the Langmuir–Hinshelwood step MoO2F2* + SiH3* → MoO2F* + SiH3F* on Mo(110) was studied in optB88-vdW//rev-vdW-DF2 (remark: the same calculation in rev-vdW-DF2 missed its lab check; only an estimate, as no saddle converged), where its reaction barrier referenced to the separately adsorbed reactants equals 0.57 eV.